Computed values

optB88-vdW//r2SCAN+rVV10 gives the reaction HfCl4 → HfCl3* + Cl* at a full inhibitor layer of methanethiol (bound by MeSH + OH* → CH3S* + H2O; 3.3 per nm²) on a-HfO2 slab with 6.7 surface OH per nm² (lateral cell area: 1.19 nm²) (remark: not checked against measurements; from a constrained structure, not a true saddle; one patch of a glass that a learned potential made; the constraint may raise the top) a transition-state energy relative to the separated reactants of -0.61 eV, an activation barrier from the adsorbed state of 0.89 eV and an inhibitor-induced shift in transition-state energy (inhibited minus uninhibited surface, each at its best site) of 1.39 eV.
optB88-vdW//r2SCAN+rVV10 predicts that the reaction Ru(dmbd)(CO)3 → Ru(dmbd)(CO)2* + CO* (Ru(dmbd)(CO)3 = tricarbonyl(2,3-dimethylbutadiene)ruthenium) on bare W-terminated (0001) surface of WC (lateral cell area: 0.88 nm²) (remark: not checked against measurements; other bonds change too) has an energy of the adsorbed products relative to the separated reactants, with surface annealing of -4.82 eV.
optB88-vdW//r2SCAN+rVV10 gives the reaction butanal → butanal* (bound by its C and its O, with one of the surface's OH pulled off it and onto the C in the product's settled form) on a-Al2O3 slab with 7.2 surface OH per nm² (lateral cell area: 1.11 nm²) (remark: not checked against measurements; one patch of a glass that a learned potential made; the slab has a lower form) an energy of the adsorbed products relative to the separated reactants, with surface annealing of -0.97 eV.
transition-state theory on rev-vdW-DF2//r2SCAN+rVV10 predicts that the reaction Al(iBu)3 → C12H26Al* + H* (by C-H scission; Al(iBu)3 = triisobutylaluminium) at a full inhibitor layer of aniline (bound by aniline → C6H6N* + ½ H2; 1.9 per nm²) on clean (0001) surface of ruthenium (surface cell area 1.57 nm², p = 10 Pa) (remark: not checked against measurements; with estimated vibrations) has an Arrhenius activation energy for reaction from the adsorbed state (250 °C) of 1.22 eV, a lg(k/s⁻¹) for the reaction starting from the adsorbed state, 250 °C of 1.3, a log10 of the reverse rate constant in s⁻¹ at 250 °C of 4.4 and a log10 of the reaction probability at 250 °C of -1.0.
transition-state theory on r2SCAN+rVV10 predicts that the reaction Ru(tmm)(CO)3 → C7H5O3Ru* + H* (by C-H scission, on the surface's metal atoms; Ru(tmm)(CO)3 = tricarbonyl(trimethylenemethane)ruthenium) on 0.50 ML O/W(110) in the (2×1) phase (3-fold hollow sites) (surface cell area 1.13 nm², p = 10 Pa) (remark: this method missed its lab check on sticking probabilities; a lower, reacted state exists; a structure isn't fully relaxed; the saddle may be that of another motion) has a log10 of the reverse rate constant in s⁻¹ at 250 °C of 0.4 and a log10 of the reaction probability at 250 °C of -5.4.
transition-state theory on r2SCAN+rVV10 gives the reaction O-H* + RuO4 → O-RuO3(OH)* at a full inhibitor layer of (dimethylamino)dimethyl(octyl)silane (bound by SiMe2(nOct)(NMe2) + H* → SiC10H23* + C2H7N; 2.8 per nm²) on a-SiO2 slab with 4.1 surface OH per nm² (surface cell area 1.45 nm², p = 10 Pa) (remark: not checked against measurements; an unconfirmed saddle; one patch of a glass that a learned potential made; the slab has a lower form; with estimated vibrations) a log10 of the forward prefactor in s⁻¹ at 250 °C, with the adsorbed state as the initial state of 11.2 and a lg(k/s⁻¹) for the reaction starting from the adsorbed state, 250 °C of -4.5.
transition-state theory on rev-vdW-DF2//r2SCAN+rVV10 predicts that RuO4 adsorbed on a full inhibitor layer of methanethiol (bound by MeSH → CH3S* + ½ H2; 6.2 per nm²) on clean TiN(100) (surface cell area 1.78 nm², p = 10 Pa) (remark: not checked against measurements; with estimated vibrations) has a lg θeq for molecular adsorption at 250 °C, with no reactions considered of -0.2.
transition-state theory on r2SCAN+rVV10 gives WCl5 adsorbed on bare Mo(110) (1.12 nm² cell) an Arrhenius parameter Ea of molecular desorption at 250 °C of 5.95 eV, a log10 of the frequency factor for molecular desorption in s⁻¹ at 250 °C of 18.0, a log10 k_des (k_des in s⁻¹) for desorption of the intact molecule at 150 °C of -52.9, a log10 k_des (k_des in s⁻¹) for desorption of the intact molecule at 250 °C of -39.3, a log10 k_des (k_des in s⁻¹) for desorption of the intact molecule at 350 °C of -30.1 and a log10 k_des (k_des in s⁻¹) for desorption of the intact molecule at 450 °C of -23.5.
r2SCAN+rVV10 gives the reaction RuO4 → RuO3* + O* at a full inhibitor layer of butyltrihydroxysilane (bound by Si(nBu)(OH)3 → SiC4H11O3* + ½ H2; 5.4 per nm²) on clean (111) surface of copper (lateral cell area: 1.48 nm²) (remark: not checked against measurements; the inhibitors move aside, over an unknown barrier; the reference layer relaxed to a lower form) an E(adsorbed products) − E(separated reactants) of 1.31 eV.
transition-state theory on r2SCAN+rVV10 gives the reaction Mo(PhEt)2 → Mo(PhEt)* + PhEt (Mo(PhEt)2 = bis(ethylbenzene)molybdenum) on 4H-SiC(0001), with one H on each top Si atom (0.98 nm² cell, gas at 10 Pa) (remark: this method missed its lab check on sticking probabilities; a lower path may exist; on the hexagonally stacked one of this polytype's two terraces) a log10 of the reverse rate constant in s⁻¹ at 250 °C of 9.2.
rev-vdW-DF2//r2SCAN+rVV10 gives H2 adsorbed on amorphous WO3 with 4.1 OH per nm² (a model of tungsten's native oxide), carrying the product of O-H* + MoCp2H2 → O-MoH2(C5H5)* + CpH (lateral cell area: 1.46 nm²) (remark: not checked against measurements; one patch of a glass that a learned potential made) a ΔE_ads for the molecularly adsorbed state (negative = stable) of -0.10 eV.